PBEsol run on titanite-type CaGe2O5 in C2/c, #15, under an applied pressure of 16 GPa finished: electron effective mass m* = 0.37 m_e